- CH₃CH(CH₃)OH* → CH₃CH(CH₃)O* + H* on Rh(111) precovered with 1.3 hfac nm⁻², 1.57 nm² cell, hfac: hexafluoroacetylacetonate: harmonic transition-state theory on rev-vdW-DF2 (remark: this method missed its lab check on clean surfaces' barriers; the barrier may be too high, as the path starts above the reactants' lowest state; may be too fast, as any rise to the separated fragments isn't counted) log10 k_fwd (s⁻¹) at 200 °C 3.8, log10 k_fwd (s⁻¹) at 300 °C 5.5, log10 k_fwd (s⁻¹) at 400 °C 6.7
- reaction CH3OH* → CH3* + OH* on Ru(10-15) precovered with 2.4 Me-amd per nm², 1.69 nm² cell, Me-amd: N,N'-dimethylacetamidinate: harmonic transition-state theory on optB88-vdW//rev-vdW-DF2 (remark: the same calculation in rev-vdW-DF2 missed its lab check on clean surfaces' barriers) log10 k_fwd (s⁻¹) at 200 °C -0.9, log10 k_fwd (s⁻¹) at 300 °C 1.6, log10 k_fwd (s⁻¹) at 400 °C 3.4, log10 of the reverse rate coefficient in s⁻¹ per surface site at 300 °C, for unit coverages of the reacting species -5.6, common logarithm of the reaction probability per surface collision from the gas phase at 300 °C, layer blocking not included -8.6
- the reaction CH2CCHCCH* → CHCCHCCH* + H* on Ir(100): harmonic transition-state theory on rev-vdW-DF2 (remark: this method missed its lab check on barriers) log10 k_fwd (s⁻¹) at 200 °C 7.7, log10 k_fwd (s⁻¹) at 300 °C 8.6, log10 k_fwd (s⁻¹) at 400 °C 9.3, log10 of the reverse rate coefficient in s⁻¹ per surface site at 300 °C, for unit coverages of the reacting species 7.1, log10 of the reactive sticking coefficient at 300 °C 0.0